Simulation summary

r2SCAN gives CuTiF6 in P-31c (remark: doubtful: the average over energy may be far from the value at the Fermi level itself, and can even change the other way) a density of states within about 0.4 eV of the Fermi energy of 0.323 states/eV per atom.
LDA gives vanadium(IV) oxybromide (VOBr2) in #71 ((001)-layered antiferromagnetic order) a density of states within about 0.4 eV of the Fermi energy of 0.401 states/eV per atom and a maximum local spin moment of 1.108 Bohr magnetons.
r2SCAN gives TiV3Cr8 in #115 a density of states within about 0.4 eV of the Fermi energy of 0.978 states/eV per atom.
PBEsol predicts that Mg2In3MnS8 in #166 has a density of states within about 0.4 eV of the Fermi energy of 0.176 states/eV per atom, a spin polarization near the Fermi level of 60.03 % and a maximum local spin moment of 3.569 Bohr magnetons.
PBEsol predicts that Mg3Cu2Zn2P4 in P-3m1 (-1.6% uniaxial strain along [11-20]) has a density of states within about 0.4 eV of the Fermi energy of 0.079 states/eV per atom, an E_strained − E_unstrained of 1.788 meV per atom and a tension-positive uniaxial stress of -2.112 GPa.
r2SCAN predicts that Mg2ScPd9 in #166 (at p = 8 GPa) has a density of states within about 0.4 eV of the Fermi energy of 0.582 states/eV per atom.
OFR2 gives TiVCr2N4 in #6 (remark: doubtful) a density of states within about 0.4 eV of the Fermi energy of 0.393 states/eV per atom, a spin polarization near the Fermi level of -32.86 % and a maximum local spin moment of 2.518 Bohr magnetons.
TM gives ordered Sn1.5Si2.5GeC3 in #156 (biaxially strained by +1.6% in the (0001) plane) a density of states within about 0.4 eV of the Fermi energy of 0.122 states/eV per atom.
PBEsol gives ordered Y3Ru2Zn0.5Cd0.5 in #123 (under uniaxial strain of -0.75% in the [001] direction) a density of states within about 0.4 eV of the Fermi energy of 0.624 states/eV per atom and a tension-positive uniaxial stress of -0.526 GPa.
PBEsol gives La8P3NS3 in #166 (biaxially strained by +2% in the (10-10) plane) a density of states within about 0.4 eV of the Fermi energy of 0.610 states/eV per atom, an E_strained − E_unstrained of 7.529 meV per atom and a ⟨σ∥⟩ (tension positive) of 2.256 GPa.
LDA predicts that In2SnGeGa2Se6 in Amm2 has a density of states within about 0.4 eV of the Fermi energy of 0.379 states/eV per atom.
r2SCAN gives Ti2TaMoC3 in #2 (P-1 ordering, 60% unlike pairs) a density of states within about 0.4 eV of the Fermi energy of 0.399 states/eV per atom and a relative energy taking the P-1 atomic ordering with 80% unlike-species pairs as zero of -5.565 meV per atom.
HSE12 predicts that Co2Ru4Ni6Cu3 in #12 (under uniaxial strain of -2.25% in the [010] direction, other dimensions fixed) (remark: doubtful: the cell isn't fully relaxed) has a density of states within about 0.4 eV of the Fermi energy of 0.348 states/eV per atom, a spin polarization near the Fermi level of 1.16 %, a maximum local spin moment of 2.404 Bohr magnetons, an E_strained − E_unstrained of 5.299 meV per atom and a tension-positive uniaxial stress of -6.577 GPa.
r2SCAN+SOC gives Pd2AlSn in #14 a density of states within about 0.4 eV of the Fermi energy of 0.267 states/eV per atom.
WC predicts that AgCuHgGeSe4 in #40 has a density of states within about 0.4 eV of the Fermi energy of 0.405 states/eV per atom.
TPSS gives TaW2Mo5 in P42/mmc a density of states within about 0.4 eV of the Fermi energy of 0.491 states/eV per atom and a relative energy vs. I4/mmm ordering of -0.091 meV per atom.